Simulation summary

ordered In₀.₂₅Al₀.₇₅P₀.₅Sb₀.₅ in R3m, No. 160, (0001)-plane biaxial strain: +1% / GGA-PBEsol / average volume per atom: 26.3 A^3/atom
TiSi₂C₃ in P6₃mc, No. 186, +3% [0001] uniaxial strain / HSE / computed smallest direct gap: 2.183 eV
Zn₃Se₂Te in P3m1, No. 156 / Stillinger-Weber (force field) / C44: 25.52 GPa / Poisson's ratio νH in the Hill approximation: 0.316 / isotropic aggregate VP: 4.729 km s⁻¹ / polycrystalline shear wave velocity: 2.451 km s⁻¹ / Debye temperature from elastic wave velocities: 280.3 K
AgMg₂GaS₄ in I-42m, No. 121 / r²SCAN / conduction-band effective mass: 0.24 m_e